Calculated properties

Within HSE06, a pair made of Al at the Si position and H at an interstitial site in 4H-SiC (quasi-cubic Si site, spin moment 1 μB in charge state -1 and 0 μB in charge state -2) (remark: one charge is never the lowest (negative U); the pair isn't bound at some charges; such values missed their lab check) is found to have a relaxation energy (charge -1, from the geometry of charge -2) of 0.68 eV, a Huang Rhys factor (charge -1, from the geometry of charge -2) of 9.8, an effective phonon energy (charge -1, along the -1/-2 configuration coordinate) of 64 meV, a relaxation energy (charge -2, from the geometry of charge -1) of 0.82 eV, a Huang Rhys factor (charge -2, from the geometry of charge -1) of 10 and an effective phonon energy (charge -2, along the -1/-2 configuration coordinate) of 76 meV.
A pair made of B at the Ga position and a vacant N site in wurtzite GaN (P6$_{3}$mc) (net spin moment: 1 μB for charge +2, 0 μB for charge +1, metastable defect configuration for charge +1) was studied in HISS (remark: one charge is never the lowest (negative U); such values missed their lab check), where its relaxation energy (charge +2, from the geometry of charge +1) equals 1.06 eV, its Huang Rhys factor (charge +2, from the geometry of charge +1) equals 44, its effective phonon energy (charge +2, along the +2/+1 configuration coordinate) equals 22 meV, its relaxation energy (charge +1, from the geometry of charge +2) equals 1.12 eV, its Huang Rhys factor (charge +1, from the geometry of charge +2) equals 41 and its effective phonon energy (charge +1, along the +2/+1 configuration coordinate) equals 25 meV.
A pair made of La at the Hf position and Cu at an interstitial site in monoclinic HfO$_{2}$ (P2$_{1}$/c) (N↑ − N↓ equivalent to 1 μB at q = -1 and 0 μB at q = -2) was studied in HSE06 (remark: one charge is never the lowest (negative U); such values missed their lab check), where its relaxation energy (charge -1, from the geometry of charge -2) equals 1.01 eV, its Huang Rhys factor (charge -1, from the geometry of charge -2) equals 28, its effective phonon energy (charge -1, along the -1/-2 configuration coordinate) equals 29 meV, its relaxation energy (charge -2, from the geometry of charge -1) equals 0.96 eV, its Huang Rhys factor (charge -2, from the geometry of charge -1) equals 26 and its effective phonon energy (charge -2, along the -1/-2 configuration coordinate) equals 31 meV.
Within HISS, C at the O position in monoclinic ZrO$_{2}$ (3-fold Zr-coordinated O site, mean distance 2.09 Å, total magnetic moment 2 μB for q = +2 and 1 μB for q = +1, metastable configuration for q = +2) (remark: one charge is never the lowest (negative U); such values missed their lab check) is found to have a relaxation energy (charge +2, from the geometry of charge +1) of 1.08 eV, a Huang Rhys factor (charge +2, from the geometry of charge +1) of 24, an effective phonon energy (charge +2, along the +2/+1 configuration coordinate) of 39 meV, a relaxation energy (charge +1, from the geometry of charge +2) of 1.04 eV, a Huang Rhys factor (charge +1, from the geometry of charge +2) of 23 and an effective phonon energy (charge +1, along the +2/+1 configuration coordinate) of 39 meV.
Within DD-r²SCAN, C on Si's site next to Ge on Si's site in β-Si3N4 (P63/m) (net spin 0 μB at charge -2 and 1 μB at charge -3, in a metastable form at charge -2) (remark: one charge is never the lowest (negative U); such values missed their lab check) is found to have a relaxation energy (charge -2, from the geometry of charge -3) of 1.66 eV.
A pair made of a Bi substitutional and a Sb substitutional in diamond cubic Si (N↑ − N↓ equivalent to 0 μB at q = +2 and 1 μB at q = +1) was studied in r2SCAN (remark: the pair isn't bound at some charges; depends on the cell's size; such values missed their lab check), where its relaxation energy (charge +2, from the geometry of charge +1) equals 0.02 eV, its Huang Rhys factor (charge +2, from the geometry of charge +1) equals 1.4, its effective phonon energy (charge +2, along the +2/+1 configuration coordinate) equals 17 meV, its relaxation energy (charge +1, from the geometry of charge +2) equals 0.02 eV, its Huang Rhys factor (charge +1, from the geometry of charge +2) equals 1.3 and its effective phonon energy (charge +1, along the +2/+1 configuration coordinate) equals 15 meV.
Within DD-r²SCAN, a pair made of P at the Si position and H at an interstitial site in quartz (SiO$_{2}$) (P3$_{2}$21) (net spin moment: 1 μB for charge +1, 0 μB for charge 0, metastable defect configuration for charge 0) (remark: it has rearranged away from the named sites; one charge is never the lowest (negative U); such values missed their lab check) is found to have a relaxation energy (charge +1, from the geometry of charge 0) of 1.95 eV and a relaxation energy (charge 0, from the geometry of charge +1) of 2.17 eV.
Within HISS, W at an interstitial site in corundum (Al$_{2}$O$_{3}$) (N↑ − N↓ equivalent to 1 μB at q = +5 and 0 μB at q = +4) (remark: one charge is never the lowest (negative U); the same atoms are lower as another defect; it has rearranged away from the named sites; a lower electronic state was found; an unsure charge correction; such values missed their lab check) is found to have a relaxation energy (charge +5, from the geometry of charge +4) of 2.06 eV and a relaxation energy (charge +4, from the geometry of charge +5) of 1.66 eV.